Relaxed structures from a DFT study of the gas-phase protolysis Hf(CH3O)3F + HF → Hf(CH3O)2F2 + CH3OH

They can include metastable forms and fragments. Learned potentials proposed many of the starting structures.

A free molecule (2 C, 2 F, 6 H, 1 Hf and 2 O atoms, singlet), relaxed in ωB97X-D3(BJ):
13
pbc="F F F"
Hf -0.565 -1.111 -0.358
C -0.934 1.821 -1.846
H -0.306 2.561 -1.321
H -0.617 1.779 -2.901
H -1.982 2.163 -1.809
O -0.812 0.561 -1.25
C 1.494 -0.718 2.202
H 2.387 -1.357 2.099
H 1.819 0.336 2.229
H 1.002 -0.957 3.16
O 0.614 -0.934 1.136
F -2.274 -1.757 0.256
F 0.175 -2.386 -1.599

The products' complex (3 C, 2 F, 10 H, 1 Hf and 3 O atoms, singlet), relaxed in ωB97X-D3(BJ):
19
pbc="F F F"
Hf 0.452 -0.624 0.324
C -0.86 -0.628 3.362
H -1.502 0.249 3.558
H -1.466 -1.539 3.507
H -0.045 -0.631 4.107
O -0.345 -0.58 2.067
C -1.134 2.067 -0.222
H -1.57 1.994 0.79
H -1.961 2.072 -0.954
H -0.603 3.032 -0.299
O -0.256 1.003 -0.482
C 0.95 -0.655 -2.96
H 1.614 -0.972 -3.778
H 0.632 0.39 -3.095
H 0.068 -1.306 -2.932
O 1.61 -0.821 -1.697
F -0.379 -2.22 -0.423
F 2.35 -0.493 0.793
H 2.446 -0.34 -1.665

The products' complex (3 C, 2 F, 10 H, 1 Hf and 3 O atoms, singlet), relaxed in ωB97X-D3(BJ):
19
pbc="F F F"
Hf 0.107 0.541 -0.338
C -0.357 -1.323 2.239
H 0.441 -1.417 2.996
H -1.143 -0.66 2.645
H -0.799 -2.323 2.083
O 0.161 -0.824 1.039
C -2.261 2.62 0.663
H -1.827 3.633 0.737
H -2.697 2.359 1.644
H -3.077 2.647 -0.08
O -1.289 1.692 0.294
C 1.852 -1.79 -2.027
H 2.842 -2.259 -2.131
H 1.421 -1.561 -3.013
H 1.181 -2.473 -1.491
O 1.95 -0.606 -1.226
F -0.675 -0.114 -2
F 1.578 1.838 -0.451
H 2.593 0.021 -1.58
